Computed values

DFT (PBEsol) run on Al5As3Se3 (space group #25) finished: bulk modulus K = 48 GPa
DFT (PBEsol) run on CuGa2PS2 (space group #119) finished: bulk modulus K = 86 GPa
DFT (PBEsol) run on K2MoO3S (space group #2), Se at the S position (SeS), 1 in 4 (remark: doubtful: it relaxed to a cell whose proportions differ from the given one's by over 8%) finished: calculated max. energy gap near EF = 2.741 eV, calculated electronic gap between occupied and empty levels = 2.741 eV
hybrid DFT (HSE06) run on CuO (space group #131), Sn at the Cu position (SnCu), 1 in 16 (remark: doubtful: it includes the strain energy of another functional's geometry) finished: substitution energy E_sub = -0.77 eV
r²SCAN+SOC run on Sr2Pd2Bi3 (100) surface (space group #12), 5.3 Å film finished: calculated energy band gap = 0.00 eV
DFT (r2SCAN) run on Sr3CaCu2Sb2 (space group P-4m2) finished: ΔEf = -0.62 eV/atom
hybrid DFT (HSE06) run on Mg3Al2Se6 (space group #146), neutral Al self-interstitial (Al_i), 33-atom cell (remark: doubtful: a missing or small moment may come from starting with too little spin, or none) finished: calculated max. energy gap near EF = 1.433 eV, calculated electronic gap between occupied and empty levels = 0.000 eV, total spin magnetic moment of the cell = 0.000 Bohr magnetons, maximum site-projected spin moment = 0.000 Bohr magnetons
mTASK run on Cs3K2NaP3H3 (space group #146) finished: calculated energy band gap = 3.70 eV
SOGGA run on NaAgGa2Se4 (space group I-4) finished: bulk modulus K = 46 GPa
DFT (r2SCAN) run on MnB2SnO6 (space group #148), neutral Sn vacancy (VSn), 40-atom cell finished: average outward displacement of the defect's nearest neighbors = 0.393 Å, largest displacement magnitude among host-lattice atoms = 0.467 Å
GFN1-xTB (tight binding) run on CoNb3S6 (space group P6322), Cd substituting for Co, 1 in 4 finished: density of states N(E) averaged over approximately EF ± 0.4 eV = 0.975 states/eV per atom
rVV10 run on TaMoS2Te2 (space group #6) finished: density of states N(E) averaged over approximately EF ± 0.4 eV = 0.597 states/eV per atom
DFT (LDA) run on LiGeBiTe3 (space group #156) (remark: doubtful) finished: average ε∞ = 23.75, direction-averaged n(0) = 4.873
DFT (PBEsol) run on Ge6SSeTe4 (space group #6) finished: calculated max. energy gap near EF = 0.221 eV, calculated electronic gap between occupied and empty levels = 0.221 eV
AM05 run on SrPd2Si2 (100) surface (space group #139), 8.5 Å film finished: density of states N(E) averaged over approximately EF ± 0.2 eV = 0.635 states/eV per atom
hybrid DFT (HSE06) run on Pb5S3Te2 (010) surface (space group #166), 6.5 Å film finished: E_vac − E_CBM = 4.23 eV